We ran MS2 on neutral Be_{Ni} in cubic Be4NiSi in F-43m (relative to the pure elements, supercell of 24 atoms) (remark: doubtful: it includes the strain energy of another functional's geometry) and found that its ΔE_f is 2.10 eV.

We ran DFT (PBEsol) on neutral N_{i} in Ag (relative to the pure elements, supercell of 27 atoms) (remark: doubtful) and found that its ΔE_f is 3.20 eV.

We ran DFT (PBE) on neutral V_{Ga} (site 1 of 3) in monoclinic Ga3AlAs4 in Cm (relative to the pure elements, supercell of 32 atoms) (remark: doubtful) and found that its ΔE_f is 3.17 eV.

We ran DFT (PBEsol) on neutral Pd_{Ge} in Heusler LiPd2Ge (relative to the pure elements, supercell of 32 atoms) and found that its ΔE_f is 1.14 eV.